First-principles data

compound  space group  system  theory  remark  result
single osmium adatom supported on monolayer HfS₂ in the 1T phase  -  -  transition-state theory on r2SCAN+rVV10  this method missed its lab check on barriers; assumes that the spin changes freely along the path; the prefactor is assumed, and may be tenfold off  adatom hop rate per path along the easy diffusion direction at 25 °C 0.028 s⁻¹; adatom hop rate per path along the easy diffusion direction at 100 °C 27 s⁻¹; adatom hop rate per path along the easy diffusion direction at 250 °C 72000 s⁻¹; adatom hop rate per path along the easy diffusion direction at 400 °C 6.2e+06 s⁻¹
ferroelectric orthorhombic HfO₂  -  Zr–La complex (ZrHf–LaHf), charge 0, spin 1/2, about C1 symmetry, nucleus: Hf with 7 O at 2.01 to 2.32 Å, 2.09 Å from the atom with the most spin  PBEsol on HSE06 geometries  a lower, rearranged state exists; the electron may be partly the host's own; the isotropic part lacks core polarization  isotropic component of the ¹⁷⁷Hf hyperfine tensor -15.5 MHz; ¹⁷⁷Hf dipolar HFC A_dip (A∥ = A_iso + 2A_dip) -0.79 MHz
Zr₃Al  No. 221  vacancy–N complex (V_Zr–Nᵢ)  RPBE  not checked against measurements  relative formation energy of N (most stable site = 0) under extreme Zr-rich conditions, at which a native defect forms at no energy cost 2.15 eV; relative formation energy of N (most stable site = 0) under extreme Al-rich conditions, at which a native defect forms at no energy cost 1.76 eV; relative formation energy of N (most stable site = 0) at chemical potentials midway between the two limits 1.95 eV
clean Al(111) surface  -  N atom (in N2, which has no bond to the surface; bonded to N; one of 2 alike) of reacted N2O (split into N2 (with no bond to the surface) and O (on Al)), areal coverage of 0.91 per square nanometer  RPBE ΔSCF on r2SCAN+rVV10 geometries  its lab check passed, but had no case like this; other products may be lower; a charge-transfer final state, so the main line may lie higher  BE(N 1s) relative to the Fermi edge with single-line experimental calibration 400.35 eV
2H-MoS₂  -  Al atom occupying a Mo lattice site (AlMo)  DD-RSH-CAM  a lower state may be missing; this method missed its lab check  (-1/-2) double acceptor level below the conduction band 0.49 eV
NbSi2  P6222  Cu migration by the interstitial mechanism  DFT (r2SCAN)  -  magnetic moment of Cu at the transition state 0 μB; saddle-point relaxation volume 15.6 Å3; closest Cu-Si contact in the saddle-point configuration 2.11 Å; closest Cu-Nb contact in the saddle-point configuration 2.50 Å
Ge(100)-(2×1), with one H on each dimer atom  -  etch step (*Ge)2(*GeH)GeI + HI(g) → (*Ge)2GeI2 + *GeH2 (HI breaking the Ge-Ge dimer bond), 1.28 nm² cell  r2SCAN+rVV10  -  bond length d_Ge–I in the product for the bond formed in the reaction 2.57 Å; bond length d_Ge–H in the product for the bond formed in the reaction 1.52 Å
HfSiO₄ (amorphous)  -  reaction Si-O + CH3OH → Si-OCH3 + H-O of one molecule with one Si-O bond, minimum over the sampled bonds of this type  r2SCAN+rVV10  barely checked against measurements; a learned potential made the glass; probably about 0.2 eV too low, to judge by coupled cluster on molecules; the search is unsure in glasses with a metal; the molecule may have easier ways to react; the attacked bond doesn't fully break  relative TS energy ΔE_TS (w.r.t. the gas-phase reactant and guest-free glass) 0.30 eV
TiAl  No. 123  L1_0, shear on (001) along [100] with the remaining stress components relaxed to zero  DFT (r2SCAN)  run without spin, though a magnetic state lies lower at the highest stress; past the first instability in r2SCAN  lowest vibrational frequency of a small supercell strained 21% in shear (rigid translations removed, imaginary shown as negative) -1.89 THz
gallium zinc oxide (amorphous, 1 Ga per 2 Zn)  -  O atom (neighbours Zn at 1.90 Å (which has 4 O), Zn at 1.96 Å (4 O), Zn at 1.96 Å (4 O); 5.65 Å from the defect) at an O vacancy holding one H (charge 0; as H on metal; the missing O was bonded to 2 Ga and 1 Zn; nearest metals Zn at 1.6 Å, Ga at 2.0 Å, Ga at 2.6 Å, Ga at 3.2 Å and Zn at 3.2 Å)  DFT (r2SCAN)  a learned potential made the glass; it may ionize in a larger cell; this form is never the stable one in HSE06  s contribution to the local spin moment in the PAW sphere 0.005 electrons; p-electron spin moment of the atom within its PAW sphere 0.051 electrons
zinc-blende SiGe  F-43m  P on Si's site next to interstitial F, an ordered alloy, charge 0, Cs symmetry, local vibrational mode: the 5th highest of 7, in a phonon gap  DFT (r2SCAN)  its lab check passed, but had no case like this  harmonic frequency 268 cm-1; ω_harm (²⁸Si → ³⁰Si at one Si 1.83 Å from defect F) 266 cm-1
WS₂  -  tungsten recoil atom, 2H, PKA with 6 S neighbours, 150 atoms, T = 0 K, r2SCAN+rVV10 lattice, direction [-1 0.5 0.5 0.29], 24° from the closest bond vector, passing 1.0 Å from the S atom 2.2 Å ahead, one run with E_PKA = 20.6 eV  r2SCAN molecular dynamics  -  instantaneous KE of the primary recoil (t = 10.19 fs) 17.51 eV; instantaneous KE of the primary recoil (t = 12.81 fs) 15.84 eV; instantaneous KE of the primary recoil (t = 18.51 fs) 12.00 eV; instantaneous KE of the primary recoil (t = 28.21 fs) 7.86 eV; instantaneous KE of the primary recoil (t = 41.76 fs) 6.12 eV; instantaneous KE of the primary recoil (t = 64.7 fs) 4.99 eV
hydroxylated hexagonal La₂O₃(0001) surface with 10.0 OH/nm²  -  reaction OH* + HCOOH → O2CH* + H2O (surface group's replacement), surface cell area 1.20 nm²  HSE06-D3(BJ)//r2SCAN+rVV10  not checked against measurements; no saddle was found; the product isn't quite the equation's  effective energy barrier including the desorption step (largest climb from any state to any later state) 0.40 eV
(101) α-cristobalite SiO₂ bearing 4.9 NH₂ groups per nm²  -  etch step (*O)SiF3 + Cl2(g) → *OCl + SiClF3(g) (Cl2 breaking the last Si-O back bond; once the site has reacted with 2 HF), 1.63 nm² supercell  r2SCAN+rVV10  the surface is metastable, as it has a lower form  bond length d_O–Cl in the product for the bond formed in the reaction 1.68 Å
bare tetragonal SrTiO3(001), SrO-ended  -  ordered monolayer of the sulfonic acid C6H6O3S (R-SO3H → RSO3* + H*, R = phenyl, H* on a surface anion), grafting density 2.2 molecules/nm², 2 per simulation cell  optB88-vdW on rev-vdW-DF2 geometries  not checked against measurements  ΔE_rxn per molecule (vs uncoated surface + gas, negative if favourable) -3.46 eV
Be/Zr co-substituted wurtzite GaN with cation-site fractions of 4.17% Be and 4.17% Zr  -  zero pressure, single Ga₄₄Be₂Zr₂N₄₈ SQS realization, uniform (no nucleation or domain walls) switching through the layered hexagonal structure  DFT (r2SCAN)  not checked against measurements  ferroelectric switching barrier 433.7 meV per formula unit; energy of the switched state relative to the initial state, with the dopant sites unchanged -1.3 meV per formula unit; switched charge density along c divided by two (P_s) 132.2 μC/cm2
cubic In₂O₃  -  C at an interstitial site (Cᵢ), charge state +4, free-carrier scattering neglected, defect concentration 1 × 10²⁰ cm⁻³  r2SCAN + T-matrix and Boltzmann transport  this method missed its lab check on dopants that give free carriers; the defect's scattering is probably a little low  average inverse relaxation time for phonon-defect scattering at 0.5 THz (force-constant change ΔK only) 0.32 ns⁻¹; average inverse relaxation time for phonon-defect scattering at 1 THz (force-constant change ΔK only) 5.9 ns⁻¹; average inverse relaxation time for phonon-defect scattering at 1.5 THz (force-constant change ΔK only) 39 ns⁻¹; average inverse relaxation time for phonon-defect scattering at 2 THz (force-constant change ΔK only) 130 ns⁻¹; average inverse relaxation time for phonon-defect scattering at 3 THz (force-constant change ΔK only) 170 ns⁻¹; average inverse relaxation time for phonon-defect scattering at 4 THz (force-constant change ΔK only) 150 ns⁻¹
C diffusion along the coincidence interface of Rh(111) with N-terminated wurtzite AlN(000-1)  -  4:3 coincidence cell, rotation angle 30°, AlN strained by -0.1% and -0.1%  DFT (r2SCAN)  this method missed its lab check; an idealized interface  [-101] diffusion activation energy, migration plus any defect formation 1.30 eV; [1-21] diffusion activation energy, migration plus any defect formation 1.30 eV; activation energy in the easiest direction minus the bulk value -0.31 eV; minimum Q_gb plus segregation energy, relative to lattice diffusion -0.74 eV
indium zinc oxide (amorphous, 2 In per 1 Zn)  -  O atom (neighbours Zn at 2.07 Å (which has 4 O), In at 2.12 Å (4 O), In at 2.17 Å (6 O), In at 2.24 Å (6 O)), pristine, quenched model 1, 1 eV broadening, energies calibrated against the measured ZnO peak  r2SCAN with a full core hole  not checked against measurements; a learned potential made the glass  oxygen K-edge photoabsorption cross section at peak 1 of 3 0.95 Mb; O K-edge XANES peak height (absolute cross section, 2nd of 3 peaks) 0.93 Mb; O K-edge absorption cross section at the 3rd of 3 peaks 0.35 Mb
the reaction (CH3)2NNH2* → CH3N(CH2)NH2* + H* on Ru(0001) precovered with 5.9 CH3 per nm²  -  1.02 nm² cell  harmonic transition-state theory on r2SCAN+rVV10//rev-vdW-DF2  the same calculation in rev-vdW-DF2 missed its lab check on clean surfaces' barriers; any barrier to entering the layer is left out; may be too fast, as any rise to the separated fragments isn't counted  log10 γ (reaction probability per gas-phase collision with the surface, no blocking by the layer, 300 °C) -0.2
O diffusion along the Σ11 (332)[1-10] symmetric tilt grain boundary in fcc Cu  -  -  RPBE  the same calculation in r2SCAN missed its lab check  segregation energy, E_seg, with respect to the most stable bulk site in Cu (negative for attraction) -0.84 eV
β-Si₃N₄  No. 176  Hg atom occupying a Si lattice site (HgSi), charge +1, spin 3/2, about C1 symmetry, nucleus: Si with 4 N at 1.71 to 1.74 Å, 3.66 Å from the atom with the most spin  hybrid DFT (HSE06)  the ground state is unsure  net spin within the atom's Voronoi cell 0.002 electrons; atomic s spin population ρ_s (PAW sphere) -0.003 electrons; atomic p spin population ρ_p (PAW sphere) -0.007 electrons; d-orbital spin population in the atom's PAW sphere 0.007 electrons
loss of one H atom from adsorbed CH₂OH to the Rh(100) surface, leaving CHOH* and H*  -  -  r2SCAN+rVV10//rev-vdW-DF2  not checked against measurements  ΔE_rxn (species adsorbed separately) -0.44 eV
Ni₂Al₃  No. 164  Mo atom occupying a Ni lattice site (MoNi), chemical potentials bounded by the elemental phases or spontaneous vacancy formation, competing compounds not considered  DFT (r2SCAN)  not checked against measurements  Mo impurity formation energy in the Ni-rich limit, referenced to bulk Mo 3.34 eV; Mo impurity formation energy in the Al-rich limit, referenced to bulk Mo 1.75 eV